Computed values

Within DFT (PBE), SrPbRu2O6 (space group I-42m) is found to have a D_calc of 7.875 g cm⁻³, an average distance from each atom to its closest neighbor of 2.120 Å, a lattice parameter along the a axis of 5.568 Å, a c-axis length of 8.066 Å and an average Pb-site bond length (4 nearest neighbors) of 2.560 Å. Within DFT (r2SCAN), ThGa (space group Cmcm) (on the lattice of ThAl) is found to have an electronic density of states near the Fermi level (within about 0.2 eV) of 0.889 states/eV per atom, an average v_F of 3.660 10⁵ m/s, an isotropic shear modulus μ (Hill approximation) of 43.43 GPa, a Young's modulus (Voigt–Reuss–Hill average) of 107.3 GPa, a ν_VRH of 0.235 and a polycrystalline longitudinal elastic wave velocity v_l of 3.670 km/s. Within rev-vdW-DF2, GeZrO3 (space group I4/m) (at 1 GPa) (remark: doubtful) is found to have a hole eff. mass (directional harmonic avg.) of 1.787 m0. ZrNiP (space group P-62m) was studied in SevenNet-l3i5 (machine-learned potential), where its lowest zone-centre optic mode frequency (negative when imaginary) equals 107.9 cm^-1. WMoS2Se2 (space group Cm) (+1.6% uniaxial strain along [010]) was studied in PBE+D3(BJ), where its mean atomic volume equals 18.8 Å³/atom. Within DFT (PBEsol), Cu5NiSn2 (space group Pmm2) (-1.2% uniaxial strain along [001]) (remark: doubtful) is found to have a ΔE vs. the undeformed cell of 0.733 meV atom⁻¹. Within DFT (PBEsol), RuNi3Si8 (space group Cmmm) is found to have a D_calc of 5.160 g cm⁻³, an average distance from each atom to its closest neighbor of 2.344 Å, a lattice parameter along the a axis of 7.742 Å, a lattice constant b of 10.87 Å, a c-axis length of 3.838 Å and an average Ru-site bond length (8 nearest neighbors) of 2.393 Å. BaSrHf2O6 (space group P4/mmm) (-3% biaxial strain in the (110) plane) was studied in PET-OMAD-S (machine-learned potential), where its mean atomic volume equals 13.5 Å³/atom.